First-principles data

When an N atom (bonded to 2 C and Si, and to Zr of the surface) of intact adsorbed SiMe3(NMe2) on hydroxyl-covered monoclinic ZrO<sub>2</sub>(-111) with a bridging OH density of 4.5 × 10¹⁴ cm⁻² (coverage 0.75 × 10¹⁴ cm⁻²) is calculated with r2SCAN ΔSCF on r2SCAN+rVV10 geometries (remark: not checked against measurements; a bond of the surface opens), the binding-energy offset of the N 1s XPS peak from that of N bonded to 2 C and one Si in gas-phase N-(trimethylsilyl)dimethylamine is -0.18 eV, the initial-state shift ΔE<sub>init</sub>(N 1s) relative to N bonded to 2 C and Si in a free Me3SiNMe2 molecule is 1.21 eV and the final-state (relaxation) part of the N 1s binding-energy shift vs N bound to 2 C and one Si in gaseous (dimethylamino)trimethylsilane is -1.39 eV.
When an N atom (bonded to 1 H at 1.05 Å and 3 Si at 1.84 to 1.89 Å; bonded to the added H; 0.1 Å into the amorphous Si4O5N2 from the interface) at interstitial H (charge +1; at the interface) in a stack of Si<sub>4</sub>O<sub>5</sub>N<sub>2</sub> on (001)-oriented Si is calculated with HSE06 ΔSCF (remark: atoms' shifts narrowly missed their lab check; one small model of the interface), the N 1s core-electron binding energy shift (ΔCEBE), zeroed at the interior average of the amorphous Si<sub>4</sub>O<sub>5</sub>N<sub>2</sub> film without the defect is 1.67 eV.
When an oxygen-on-nitrogen antisite defect adjacent to a silicon vacancy defect (ON–VSi) in sinoite (Si<sub>2</sub>N<sub>2</sub>O) (charge -1, atom: N with 1 N at 1.57 Å and 2 Si at 1.74 to 1.80 Å, 1.2 Å from the defect) is calculated with r2SCAN ΔSCF (remark: such values missed their lab check), the ΔE<sub>B</sub>(N 1s) relative to the perfect crystal is 0.03 eV, the N 1s BE shift due to initial-state effects, relative to the perfect lattice is 0.38 eV and the final-state contribution to the N 1s core-level shift relative to the perfect crystal is -0.35 eV.
When an N atom (in C10H24N3W; bonded to 2 C and W) of the adsorbed product of the step O-H* + W(NtBu)2(NMe2)2 → O-W(NtBu)2(NMe2)* + HNMe2 on α-cristobalite SiO<sub>2</sub> (101) with silanol number α<sub>OH</sub> = 4.9 nm⁻² (single silanols) (coverage 0.61 × 10¹⁴ cm⁻²) is calculated with PBEsol ΔSCF on r2SCAN+rVV10 geometries (remark: not checked against measurements; the product may have lower forms), the core-level N 1s binding-energy shift (relative to N bonded to 2 C and W in gaseous W(NtBu)2(NMe2)2) is 0.75 eV.
When interstitial N next to interstitial O in diamond cubic Si in Fd-3m (charge +1, atom: N with 3 Si at 1.72 to 1.75 Å, part of the defect) is calculated with r2SCAN ΔSCF (remark: such values missed their lab check; one k-point can split like atoms by about 0.3 eV), the N 1s core-level shift with respect to N_Si in the -1 charge state is 0.58 eV, the N 1s initial-state CLS vs. N_Si (q = -1) is 0.02 eV and the core-hole screening contribution to the N 1s binding-energy shift with respect to substitutional N_Si with charge -1 is 0.56 eV.
We ran PBEsol ΔSCF on r2SCAN+rVV10 geometries on an N atom (in C8H25MoN4; bonded to 2 C and Mo; accepting an H bond from O) of reacted Mo(NMe2)4 (turned into C8H25MoN4 (with H from the slab, on O)) on amorphous Al2O3 with 7.2 OH per nm² (coverage 0.90 per nm²) (remark: not checked against measurements; one small patch, and a learned potential made the glass; the surface is metastable, as it has a lower form; other products may be lower) and found that its core-level N 1s binding-energy shift (relative to N bonded to 2 C and Mo in gaseous Mo(NMe2)4) is 0.36 eV.
We ran r2SCAN ΔSCF on a substitutional sulfur impurity at the nitrogen site adjacent to interstitial nitrogen (S<sub>N</sub>–N<sub>i</sub>) in w-AlN (charge 0, atom: N with 1 S at 1.67 Å and 3 Al at 1.80 to 2.10 Å, 1.7 Å from the defect) (remark: such values missed their lab check; less sure, as charge may have moved towards the hole) and found that its ΔE<sub>B</sub>(N 1s) relative to the perfect crystal is -0.10 eV and its final-state contribution to the N 1s core-level shift relative to the perfect crystal is 0.03 eV.
When an N atom (bonded to N, and to Ti of the surface) of intact adsorbed N2 on bare TiN (100) substrate (coverage 0.86 × 10¹⁴ cm⁻²) is calculated with r2SCAN ΔSCF on r2SCAN+rVV10 geometries (remark: not checked against measurements), the N 1s XPS BE shift (ref. N bonded to N in N<sub>2</sub> gas, adsorbate-free surface WF added) is -6.94 eV, the initial-state (IS) contribution to the N 1s core-electron binding energy (CEBE) shift from N bound to another N atom in gaseous N<sub>2</sub>, corrected by adding the adsorbate-free substrate's work function is -0.34 eV and the final-state term of the N 1s CLS (ref. N bound to N in gas-phase N<sub>2</sub>, adsorbate-free surface WF added) is -6.60 eV.